DFT results

Crystal & Symmetry & System & Method & Median free path of the heat carriers [nm] & Median velocity of the phonons responsible for heat conduction [km s⁻¹] & Median relaxation time of heat-carrying phonons [ps] \\
\hline
FeSeS & Pmn21 & at a temperature of 300 K & r2SCAN & 62 & 3.6 & 16 \\
Sr3MnN3 & Cmcm & at 300 K & r2SCAN & 36 & 2.5 & 11 \\
Hf3NiPd3As4 & Pm & at 600 K & r2SCAN & 19 & 2.2 & 7.6 \\
NiRuSe4 (nickel ruthenium selenide) & P21/c & at a temperature of 300 K & r2SCAN & 33 & 2.6 & 14 \\
SrMnOSe & P21/m & at a temperature of 300 K & r2SCAN & 18 & 1.9 & 8.2 \\
SnTeSe & C2/m & at a temperature of 600 K & r²SCAN+rVV10 & 9.9 & 1.9 & 4.4 \\
Fe2ZrO5 & Cmcm & at 600 K & r²SCAN+U & 27 & 3.3 & 6.4 \\
BaCu2SiSeS3 & P1 & at a temperature of 300 K & r2SCAN & 6.4 & 1.8 & 3.4 \\
neodymium orthoborate & Pnma & at a temperature of 600 K & r2SCAN & 6.4 & 3.0 & 2.1 \\
BaRhIrO6 (barium rhodium iridium oxide) & P312 & at a temperature of 600 K & r2SCAN & 5.1 & 2.3 & 2.5 \\
SrMnIrO6 & P312 & at 300 K & r²SCAN+U & 29 & 2.6 & 12 \\
C15 TaCo2 & Fd-3m & at a temperature of 300 K & r2SCAN & 16 & 2.2 & 9.1 \\
CsNp(PO4)2 & P-3 & at a temperature of 300 K & r2SCAN & 9.3 & 1.7 & 5.4 \\
Ca2NiTeO6 & P21/c & at a temperature of 300 K & r²SCAN+U & 31 & 3.5 & 7.4 \\
spodumene (LiAlSi2O6) & - & at a temperature of 300 K & r2SCAN & 15 & 4.7 & 2.7 \\
Ca3BCNCl2 & Pnma & at a temperature of 300 K & r2SCAN & 11 & 2.6 & 4.3 \\
SrGaSbO & P63mc & at a temperature of 600 K & r2SCAN & 15 & 2.0 & 7.2 \\
La2GaN3 (lanthanum gallium nitride) & C2/c & at a temperature of 600 K & r2SCAN & 13 & 2.8 & 3.4 \\
beta-zinc orthoarsenite & - & at a temperature of 300 K & r2SCAN & 22 & 1.9 & 12 \\
double perovskite LiNd2OsO6 & - & at a temperature of 300 K & r2SCAN & 35 & 2.6 & 11 \\
ZnAl2GeN4 & I-42m & at a temperature of 600 K & r2SCAN & 120 & 4.8 & 23 \\
NiMnO2F2 & P2/c & at a temperature of 600 K & r²SCAN+U & 16 & 3.6 & 4.0 \\
La2Ti2O5Se2 & C2/m & at a temperature of 300 K & r2SCAN & 15 & 2.7 & 5.0 \\
Co2AlSi2 (cobalt aluminum silicide) & P-3m1 & at a temperature of 600 K & r2SCAN & 17 & 4.2 & 3.5 \\